Computed values

According to transition-state theory on HSE06-D3(BJ)//r2SCAN+rVV10, the reaction O-H* + InMe3 → O-InMe2* + CH4 (first ligand exchange) on 4H-SiC(0001) with 1 ML OH (one per top Si) (in-plane supercell area of 0.98 nm²) (remark: r2SCAN+rVV10 missed its lab check on barriers; on the hexagonally stacked one of this polytype's two terraces) has a common logarithm of the reaction rate in s⁻¹ per open site under 1 Torr of reactant gas at 100 °C of 1.0, a common logarithm of the reaction rate in s⁻¹ per open site under 1 Torr of reactant gas at 200 °C of 0.7, a common logarithm of the reaction rate in s⁻¹ per open site under 1 Torr of reactant gas at 300 °C of 0.5, a common logarithm of the reaction rate in s⁻¹ per open site under 1 Torr of reactant gas at 400 °C of 0.4, a log10 k for the surface reaction of the adsorbed reactant (k in s⁻¹, 100 °C) of 5.3 and a log10 k for the surface reaction of the adsorbed reactant (k in s⁻¹, 200 °C) of 6.8.
According to transition-state theory on RPBE//r2SCAN+rVV10, the reaction O-VCl3* + NH3 → O-VCl2(NH2)* + HCl (co-reactant's ligand exchange; following O-H* + VCl4 → O-VCl3* + HCl; the grafted V is bonded to one O and one OH of the surface) on α-cristobalite SiO2(101) with 4.9 single silanols per nm² (1.63 nm² cell) (remark: r2SCAN+rVV10 missed its lab check on barriers; a lower path may exist) has a common logarithm of the barrier-crossing frequency per free site, in s⁻¹, from the gas at 1 Torr and 300 °C of -4.1, a common logarithm of the barrier-crossing frequency per free site, in s⁻¹, from the gas at 1 Torr and 400 °C of -3.2, a log10 k (s⁻¹) for barrier crossing from the adsorbed state, 100 °C of -9.5, a log10 k (s⁻¹) for barrier crossing from the adsorbed state, 200 °C of -4.9, a log10 k (s⁻¹) for barrier crossing from the adsorbed state, 300 °C of -1.9 and a log10 k (s⁻¹) for barrier crossing from the adsorbed state, 400 °C of 0.2.
At the transition-state theory on r2SCAN+rVV10 level, the reaction H2(g) → H* + H* (dissociative adsorption; H goes to the N rest atom and H to the In adatom) at an adatom and the nearest rest atom (bare In and bare N) on clean InN(000-1)-2×2 with In adatoms (1.30 nm² cell) (remark: this method missed its lab check on barriers) shows a common logarithm of the barrier-crossing frequency per free site, in s⁻¹, from the gas at 1 Torr and 400 °C of 2.6, a common logarithm of the barrier-crossing frequency per free site, in s⁻¹, from the gas at 1 Torr and 550 °C of 2.8 and a common logarithm of the barrier-crossing frequency per free site, in s⁻¹, from the gas at 1 Torr and 700 °C of 3.0.
According to transition-state theory on RPBE//r2SCAN+rVV10, the etch step FNO(g) → F (held as an anion, near the surface but with no covalent bond to it) + NO (near the surface, with no covalent bond to it), with none of the surface's bonds parted, where the NO is held as a cation (the first reaction of FNO near the Si-Si back bond of (*Si)2(*SiCl)SiCl) on Cl/Si(100)-(2×1) with Cl-Si-Si-Cl dimers (simulation cell of 1.18 nm²) (remark: r2SCAN+rVV10 missed its lab check on barriers; a lower path may exist; another bond may react more easily; the saddle may be that of another motion) has a log10 of the elementary-step rate per free surface site in s⁻¹ from the gas at p = 1 Torr and T = 25 °C of -9.6, a log10 of the elementary-step rate per free surface site in s⁻¹ from the gas at p = 1 Torr and T = 250 °C of -4.7 and a log10 of the elementary-step rate per free surface site in s⁻¹ from the gas at p = 1 Torr and T = 600 °C of -1.9.
According to transition-state theory on RPBE//r2SCAN+rVV10, the ligand transfer F* + SiHCl(CH3)2 → Cl* + SiHF(CH3)2, which hands Cl to a top Zr atom (originally bonded to 6 F) on amorphous ZrF₄ (surface area of 1.39 nm² per cell) (remark: r2SCAN+rVV10 missed its lab check on barriers; one site of one small amorphous model) has a log10 of the gas-surface reaction rate per open site in s⁻¹ at 1 Torr and 150 °C, gas phase as the initial state of -11.8, a log10 of the gas-surface reaction rate per open site in s⁻¹ at 1 Torr and 250 °C, gas phase as the initial state of -9.5 and a log10 of the gas-surface reaction rate per open site in s⁻¹ at 1 Torr and 350 °C, gas phase as the initial state of -7.9.
According to transition-state theory on r2SCAN+rVV10, the reaction O-H* + InMe3 → O-InMe2* + CH4 (first ligand exchange) on hydroxylated α-Al2O3(0001), with 5.1 terminal OH and 5.1 bridging OH per nm² (1.37 nm² cell) (remark: this method missed its lab check on barriers) has a common logarithm of the reaction rate in s⁻¹ per open site under 1 Torr of reactant gas at 200 °C of 4.0, a common logarithm of the reaction rate in s⁻¹ per open site under 1 Torr of reactant gas at 300 °C of 3.2, a common logarithm of the reaction rate in s⁻¹ per open site under 1 Torr of reactant gas at 400 °C of 2.7, a log10 k for the surface reaction of the adsorbed reactant (k in s⁻¹, 100 °C) of 6.7, a log10 k for the surface reaction of the adsorbed reactant (k in s⁻¹, 200 °C) of 7.9 and a log10 k for the surface reaction of the adsorbed reactant (k in s⁻¹, 300 °C) of 8.7.
At the transition-state theory on rev-vdW-DF2//r2SCAN+rVV10 level, the etch step (*Ge)2(*SiH)Ge• + CH2F2(g) → (*Ge)2(*SiH)GeF + CH2F(g) (the dangling bond taking F from CH2F2) on H/Si₀.₅Ge₀.₅(100)-(2×1) at a coverage of one H on each dimer atom (simulation cell of 1.22 nm²) (remark: r2SCAN+rVV10 missed its lab check on barriers; one random arrangement of the alloy; semilocal DFT tends to lower or remove radicals' barriers) shows a log10 of the elementary-step rate per free surface site in s⁻¹ from the gas at p = 1 Torr and T = 25 °C of -11.1, a log10 of the elementary-step rate per free surface site in s⁻¹ from the gas at p = 1 Torr and T = 250 °C of -4.9, a log10 of the elementary-step rate per free surface site in s⁻¹ from the gas at p = 1 Torr and T = 600 °C of -1.3, a log₁₀ of the surface reaction rate constant k (s⁻¹) from the adsorbed state at 25 °C of -3.7 and a log₁₀ of the surface reaction rate constant k (s⁻¹) from the adsorbed state at 250 °C of 3.4.
According to transition-state theory on RPBE//r2SCAN+rVV10, the etch step Cl2(g) → Cl (on a further Ge) + Cl (on a further Ge), with the surface's Ge-Ge and Ge-Ge parted, and Ge-F formed (the first reaction of Cl2 near the Ge-Ge back bond of (*Ge)GeF3; once the site has reacted with 2 F2) on Ge(111) capped by a monolayer of F, one on each topmost Ge (surface area of 1.25 nm² per cell) (remark: r2SCAN+rVV10 missed its lab check on barriers; an adsorbed atom starts beneath the surface; another bond may react more easily) has a log10 of the gas-surface reaction rate per open site in s⁻¹ at 1 Torr and 25 °C, gas phase as the initial state of -22.4, a log10 of the gas-surface reaction rate per open site in s⁻¹ at 1 Torr and 250 °C, gas phase as the initial state of -11.8 and a log10 of the gas-surface reaction rate per open site in s⁻¹ at 1 Torr and 600 °C, gas phase as the initial state of -5.9.